Computed values

With r2SCAN, we obtain for YTh5N4 in P-3m1 a G of 48 GPa and an elastic modulus of 125 GPa.